Computed values

r2SCAN+rVV10, for the best-conducting or the mean polarisation predicts that orthorhombic Bi<sub>4</sub>Sn<sub>4</sub>MgY<sub>4</sub>Li<sub>3</sub> (space group Amm2, No. 38) has a lowest plasmon energy for the most conductive or the average polarisation of 14.08 eV.

r2SCAN, for the best-conducting or the mean polarisation gives tetragonal Pb<sub>4</sub>Er<sub>10</sub>C<sub>3</sub> (space group I4/mmm, No. 139) (remark: above a zero of ε1 at 0.61 eV that is too damped to count) a lowest plasmon energy for the most conductive or the average polarisation of 14.36 eV.

r2SCAN, for the best-conducting or the mean polarisation gives hexagonal Ag<sub>2</sub>Pd<sub>3</sub>Sr (space group P6/mmm, No. 191) (remark: above a zero of ε1 at 0.76 eV that is too damped to count) a lowest plasmon energy for the most conductive or the average polarisation of 5.29 eV.

r2SCAN, for the best-conducting or the mean polarisation predicts that tetragonal TaSr<sub>4</sub>O<sub>6</sub> (space group I4/mcm, No. 140) has a lowest plasmon energy for the most conductive or the average polarisation of 1.54 eV.

r2SCAN+rVV10, for the best-conducting or the mean polarisation gives tetragonal Ti<sub>2</sub>Zr<sub>2</sub>LaBa<sub>3</sub>N<sub>8</sub> (space group P4mm, No. 99) a lowest plasmon energy for the most conductive or the average polarisation of 0.96 eV.

r2SCAN, for the best-conducting or the mean polarisation gives trigonal TaTi<sub>3</sub>Mg<sub>8</sub>CO<sub>7</sub>N<sub>4</sub> (space group P3m1, No. 156) a lowest plasmon energy for the most conductive or the average polarisation of 1.79 eV.

r2SCAN, for the best-conducting or the mean polarisation predicts that orthorhombic IrLa<sub>3</sub> (space group Pnma, No. 62) has a lowest plasmon energy for the most conductive or the average polarisation of 10.70 eV.

r2SCAN, for the best-conducting or the mean polarisation predicts that orthorhombic Ta<sub>3</sub>ZrS<sub>8</sub> (space group Pmma, No. 51) has a lowest plasmon energy for the most conductive or the average polarisation of 1.07 eV.